Formula & Symmetry & System & Functional & Vacuum work function [eV] \\
\hline
W6Fe6C & Fd-3m & (110) surface, ending in W2Fe3C over Fe & r2SCAN & 4.30 \\
VRh (100) & Cmmm & outermost layer 2 Rh, subsurface V & r2SCAN & 4.28 \\
Sc5Ag4Zn (001) & P4/mmm & outermost layer Ag, subsurface Sc, Ag, Sc, Ag, Sc and Zn & r2SCAN & 4.09 \\
pyrite-type CuS2 (210) & - & outermost layer a half layer of S, subsurface a half layer of Cu, a half layer of S and S & r2SCAN & 5.40 \\